DFT results

LiAg2NbSe4 (P-42m) by PET-OMat-S (machine-learned potential) => volume 30.5 A^3/atom
As4Se3SBr4 (Cm) by HSE06+D3 => calculated band gap E_g 1.77 eV